DFT results

CoTe2 (P-3m1, No. 164) (r2SCAN lattice parameters and atomic positions) was studied in LAK + Boltzmann transport with a constant mean free path (remark: the same calculation in r2SCAN missed its lab check; without dispersion, so weakly bound layers or chains may lie too far apart; so anisotropic that a polycrystal's value can lie far from the mean), where its apparent carrier density from the size of the mean Hall coefficient at 295 K equals 1.93 ×10²² cm⁻³ and its Hall mobility at 295 K per nm of mean free path equals 2.01 cm²/(V s). Within PBEsol + Boltzmann transport with a constant mean free path, LuRh3B2 (P6/mmm, No. 191) (r2SCAN lattice parameters and atomic positions) (remark: the same calculation in r2SCAN missed its lab check; may not be converged; so anisotropic that a polycrystal's value can lie far from the mean) is found to have an apparent carrier density from the size of the mean Hall coefficient at 295 K of 4.72 ×10²² cm⁻³ and a Hall mobility at 295 K per nm of mean free path of 1.05 cm²/(V s). ZrSi2-type LuGe2 (r2SCAN-optimized geometry with lattice parameters c < a < b) was studied in r2SCAN+SOC + Boltzmann transport with a constant mean free path (remark: the same calculation in r2SCAN missed its lab check; so anisotropic that a polycrystal's value can lie far from the mean), where its apparent carrier density from the size of the mean Hall coefficient at 295 K equals 2.11 ×10²² cm⁻³ and its Hall mobility at 295 K per nm of mean free path equals 2.26 cm²/(V s). Zr2CS MAX phase (r2SCAN lattice parameters and atomic positions) was studied in HSE06 + Boltzmann transport with a constant mean free path (remark: the same calculation in r2SCAN missed its lab check; so anisotropic that a polycrystal's value can lie far from the mean), where its apparent carrier density from the size of the mean Hall coefficient at 295 K equals 0.351 ×10²² cm⁻³ and its Hall mobility at 295 K per nm of mean free path equals 6.04 cm²/(V s). Within r2SCAN + Boltzmann transport with a constant mean free path, La3Ni3Zn (Cmcm, No. 63) (r2SCAN-optimized geometry with lattice parameters a < b < c) (remark: this method missed its lab check) is found to have an apparent carrier density from the size of the mean Hall coefficient at 295 K of 2.55 ×10²² cm⁻³ and a Hall mobility at 295 K per nm of mean free path of 1.21 cm²/(V s). BaCuN (C2/c, No. 15) (r2SCAN-relaxed structure, b < c < a) was studied in PBEsol + Boltzmann transport with a constant mean free path (remark: the same calculation in r2SCAN missed its lab check; its Fermi surface is small, so slight doping could change this greatly; it has a gap, or nearly one, in some functional, so may be no metal; so anisotropic that a polycrystal's value can lie far from the mean), where its apparent carrier density from the size of the mean Hall coefficient at 295 K equals 0.153 ×10²² cm⁻³ and its Hall mobility at 295 K per nm of mean free path equals 0.636 cm²/(V s). KAu5 (P6/mmm) (r2SCAN structure) was studied in r2SCAN+SOC + Boltzmann transport with a constant mean free path (remark: the same calculation in r2SCAN missed its lab check), where its apparent carrier density from the size of the mean Hall coefficient at 295 K equals 2.68 ×10²² cm⁻³ and its Hall mobility at 295 K per nm of mean free path equals 1.27 cm²/(V s). C14 ReBe2 (r2SCAN lattice parameters and atomic positions) was studied in r2SCAN + Boltzmann transport with a constant mean free path (remark: this method missed its lab check; the bands' parts of the mean Hall coefficient nearly cancel, so unequal scattering could change even its sign), where its apparent carrier density from the size of the mean Hall coefficient at 295 K equals 9.46 ×10²² cm⁻³ and its Hall mobility at 295 K per nm of mean free path equals 0.692 cm²/(V s). arsenopyrite-type CoSb2 (relaxed using the r2SCAN functional, b the shortest axis and c the longest) was studied in PBEsol + Boltzmann transport with a constant mean free path (remark: the same calculation in r2SCAN missed its lab check), where its apparent carrier density from the size of the mean Hall coefficient at 295 K equals 0.507 ×10²² cm⁻³ and its Hall mobility at 295 K per nm of mean free path equals 1.31 cm²/(V s). Within LAK + Boltzmann transport with a constant mean free path, 1T-NiTe2 (P-3m1, No. 164) (r2SCAN lattice parameters and atomic positions) (remark: the same calculation in r2SCAN missed its lab check; without dispersion, so weakly bound layers or chains may lie too far apart) is found to have an apparent carrier density from the size of the mean Hall coefficient at 295 K of 1.85 ×10²² cm⁻³ and a Hall mobility at 295 K per nm of mean free path of 2.16 cm²/(V s). Within r2SCAN + Boltzmann transport with a constant mean free path, Y3Zn11 (Immm, No. 71) (r2SCAN-optimized geometry with lattice parameters a < b < c) (remark: this method missed its lab check) is found to have an apparent carrier density from the size of the mean Hall coefficient at 295 K of 3.72 ×10²² cm⁻³ and a Hall mobility at 295 K per nm of mean free path of 1.05 cm²/(V s). Ti2Cu (I4/mmm) (r2SCAN structure) was studied in HSE06 + Boltzmann transport with a constant mean free path (remark: the same calculation in r2SCAN missed its lab check), where its apparent carrier density from the size of the mean Hall coefficient at 295 K equals 1.35 ×10²² cm⁻³ and its Hall mobility at 295 K per nm of mean free path equals 2.55 cm²/(V s). Within LAK + Boltzmann transport with a constant mean free path, h-ZrRuP (P-62m, No. 189) (r2SCAN lattice parameters and atomic positions) (remark: the same calculation in r2SCAN missed its lab check; so anisotropic that a polycrystal's value can lie far from the mean) is found to have an apparent carrier density from the size of the mean Hall coefficient at 295 K of 1.08 ×10²² cm⁻³ and a Hall mobility at 295 K per nm of mean free path of 3.68 cm²/(V s). Within HSE06 + Boltzmann transport with a constant mean free path, LuPtSn (P-62m, No. 189) (r2SCAN lattice parameters and atomic positions) (remark: the same calculation in r2SCAN missed its lab check; so anisotropic that a polycrystal's value can lie far from the mean) is found to have an apparent carrier density from the size of the mean Hall coefficient at 295 K of 0.504 ×10²² cm⁻³ and a Hall mobility at 295 K per nm of mean free path of 4.63 cm²/(V s). BaPd2Sb2 (I4/mmm, No. 139) (r2SCAN lattice parameters and atomic positions) was studied in LAK + Boltzmann transport with a constant mean free path (remark: the same calculation in r2SCAN missed its lab check; without dispersion, so weakly bound layers or chains may lie too far apart), where its apparent carrier density from the size of the mean Hall coefficient at 295 K equals 14.8 ×10²² cm⁻³ and its Hall mobility at 295 K per nm of mean free path equals 0.266 cm²/(V s). α-Rh2As (r2SCAN lattice parameters and atomic positions) was studied in r2SCAN+SOC + Boltzmann transport with a constant mean free path (remark: the same calculation in r2SCAN missed its lab check), where its apparent carrier density from the size of the mean Hall coefficient at 295 K equals 2.25 ×10²² cm⁻³ and its Hall mobility at 295 K per nm of mean free path equals 2.67 cm²/(V s). Within r2SCAN+SOC + Boltzmann transport with a constant mean free path, Hf2Au (I4/mmm, No. 139) (r2SCAN lattice parameters and atomic positions) (remark: the same calculation in r2SCAN missed its lab check) is found to have an apparent carrier density from the size of the mean Hall coefficient at 295 K of 1.03 ×10²² cm⁻³ and a Hall mobility at 295 K per nm of mean free path of 2.72 cm²/(V s). Within HSE06 + Boltzmann transport with a constant mean free path, AlB2-type ZrB2 (P6/mmm) (r2SCAN structure) (remark: the same calculation in r2SCAN missed its lab check) is found to have an apparent carrier density from the size of the mean Hall coefficient at 295 K of 0.391 ×10²² cm⁻³ and a Hall mobility at 295 K per nm of mean free path of 7.08 cm²/(V s). Lu3TlC (Pm-3m) (r2SCAN structure) was studied in LAK + Boltzmann transport with a constant mean free path (remark: the same calculation in r2SCAN missed its lab check; its Fermi surface is small, so slight doping could change this greatly), where its apparent carrier density from the size of the mean Hall coefficient at 295 K equals 0.0414 ×10²² cm⁻³ and its Hall mobility at 295 K per nm of mean free path equals 8.47 cm²/(V s). Within HSE06 + Boltzmann transport with a constant mean free path, CuAl2-type Cr2B (r2SCAN lattice parameters and atomic positions) (remark: the same calculation in r2SCAN missed its lab check; the lattice has imaginary phonons at 295 K in one or more functionals; so anisotropic that a polycrystal's value can lie far from the mean) is found to have an apparent carrier density from the size of the mean Hall coefficient at 295 K of 1.73 ×10²² cm⁻³ and a Hall mobility at 295 K per nm of mean free path of 3.12 cm²/(V s). Within r2SCAN+SOC + Boltzmann transport with a constant mean free path, Th3P4-type La3Se4 (r2SCAN lattice parameters and atomic positions) (remark: the same calculation in r2SCAN missed its lab check; without dispersion, so weakly bound layers or chains may lie too far apart) is found to have an apparent carrier density from the size of the mean Hall coefficient at 295 K of 0.634 ×10²² cm⁻³ and a Hall mobility at 295 K per nm of mean free path of 3.76 cm²/(V s). skutterudite NiSb3 (r2SCAN lattice parameters and atomic positions) was studied in LAK + Boltzmann transport with a constant mean free path (remark: the same calculation in r2SCAN missed its lab check), where its apparent carrier density from the size of the mean Hall coefficient at 295 K equals 0.852 ×10²² cm⁻³ and its Hall mobility at 295 K per nm of mean free path equals 4.30 cm²/(V s). Li7Sn2 (Cmmm) (r2SCAN structure, axes c < a < b) was studied in LAK + Boltzmann transport with a constant mean free path (remark: the same calculation in r2SCAN missed its lab check; so anisotropic that a polycrystal's value can lie far from the mean), where its apparent carrier density from the size of the mean Hall coefficient at 295 K equals 1.55 ×10²² cm⁻³ and its Hall mobility at 295 K per nm of mean free path equals 0.870 cm²/(V s). Within PBEsol + Boltzmann transport with a constant mean free path, Ag5Pb2O6 (P-31m) (r2SCAN structure) (remark: the same calculation in r2SCAN missed its lab check) is found to have an apparent carrier density from the size of the mean Hall coefficient at 295 K of 0.698 ×10²² cm⁻³ and a Hall mobility at 295 K per nm of mean free path of 1.79 cm²/(V s).